DFT results

alpha-quartz silicon(IV) oxide (P3₂21, trigonal), Oᵢ-Oᵢ, charge +1, spin 1/2, about C2 symmetry, nucleus: Si with 4 O at 1.59 to 1.64 Å, 2.82 Å from the atom with the most spin, mean of 2 alike by r2SCAN on HSE06 geometries (remark: the isotropic part lacks core polarization) -> isotropic hyperfine interaction with the ²⁹Si nucleus -1.66 MHz, anisotropic ²⁹Si hyperfine constant b (A∥ = a + 2b) -0.62 MHz
beta-trisilicon tetranitride, P_{Si}, charge -2, spin 1/2, about C1 symmetry, nucleus: Si with 4 N at 1.72 to 1.74 Å, 5.18 Å from the atom with the most spin by r2SCAN on HSE06 geometries (remark: this charge is never the stable one; the isotropic part lacks core polarization) -> isotropic hyperfine interaction with the ²⁹Si nucleus -5.93 MHz, anisotropic ²⁹Si hyperfine constant b (A∥ = a + 2b) -0.34 MHz
diamond cubic Si (Fd-3m), Se on Si's site, charge +1, spin 1/2, about Td symmetry, nucleus: Si with 4 Si at 2.36 Å, 4.5 Å from the atom with the most spin, mean of 6 alike by r2SCAN on HSE06 geometries (remark: the isotropic part lacks core polarization) -> isotropic hyperfine interaction with the ²⁹Si nucleus -4.49 MHz, anisotropic ²⁹Si hyperfine constant b (A∥ = a + 2b) 0.10 MHz
4H-carborundum, P_{Si}-O_{C}, 4H polytype, charge +2, spin 1/2, on the hexagonal site of C and the quasi-cubic site of Si, about Cs symmetry, nucleus: Si with 4 C at 1.86 to 1.91 Å, 2.9 Å from the atom with the most spin, mean of 2 alike by DFT-HSE06 (remark: the isotropic part lacks core polarization) -> isotropic hyperfine interaction with the ²⁹Si nucleus -39.1 MHz, anisotropic ²⁹Si hyperfine constant b (A∥ = a + 2b) -4.19 MHz
zincblende Si₀.₅Ge₀.₅, Hᵢ-V_{Si}, an ordered alloy, charge 0, spin 1/2, about Cs symmetry, nucleus: Si with 4 Ge at 2.40 Å, 6.05 Å from the atom with the most spin by PBEsol on HSE06 geometries (remark: the isotropic part lacks core polarization) -> isotropic hyperfine interaction with the ²⁹Si nucleus -12.9 MHz, anisotropic ²⁹Si hyperfine constant b (A∥ = a + 2b) -1.79 MHz
orthorhombic disilicon dinitride oxide (Si₂N₂O) (Cmc2₁, orthorhombic), N_{O}, charge +1, spin 1, about Cs symmetry, nucleus: Si with 1 O at 1.62 Å and 3 N at 1.71 to 1.74 Å, 3.57 Å from the atom with the most spin, mean of 2 alike by r2SCAN on HSE06 geometries (remark: HSE06, which gave the structure, may spread the hole too far; the isotropic part lacks core polarization) -> isotropic hyperfine interaction with the ²⁹Si nucleus 2.42 MHz, anisotropic ²⁹Si hyperfine constant b (A∥ = a + 2b) -0.23 MHz